DFT results

| Formula | Symmetry | Case | Theory | Remark | Specific surface energy [J/m^2] |
|---|---|---|---|---|---|
| Ag3 Al4 Pd3 Zn2 | P-3m1 | (01-13) surface | r2SCAN | perhaps lowered by a distortion | 1.18 |